When wurtzite Al0.75Sc0.25N containing 8.33 at.% gallium relative to total cations ((0001) film, 0% biaxial strain, one Al32Sc12Ga4N48 SQS, lowest-barrier unconstrained switching path found, 48 f.u.) is calculated with DFT-PBEsol (remark: not checked against measurements), the switching barrier E_b is 73.5 meV per formula unit. When the reaction CHF3* → CF3* + H* on Rh(111) is calculated with harmonic transition-state theory on r²SCAN+rVV10//rev-vdW-DF2 (remark: the same calculation in rev-vdW-DF2 missed its lab check on barriers; the slab's lower magnetic state isn't used), the log10(k_f/s⁻¹) at 200 °C is 4.7, the log10(k_f/s⁻¹) at 300 °C is 6.0, the log10(k_f/s⁻¹) at 400 °C is 6.9, the base-10 logarithm of the per-site reverse rate constant in s⁻¹ at 300 °C and unit coverages is 1.8 and the log10 of the reaction probability per incident gas molecule at 300 °C is -6.6.